First-principles data

MgZn₂O₃ (Imm2), Al atom occupying a Mg lattice site / DFT-HSE06 / (0/+1) thermodynamic transition level above the valence band edge 3.14 eV / donor ionization energy (0/+1) 0.06 eV
Sr₂CoTaO₆ (Fm3̄m), N atom occupying an O lattice site / DD-RSH-CAM / (0/+1) thermodynamic transition level above the valence band edge 1.89 eV / donor ionization energy (0/+1) 3.79 eV / acceptor ionization energy (-1/0) 2.62 eV / (-1/0) thermodynamic transition level below the conduction band edge 3.05 eV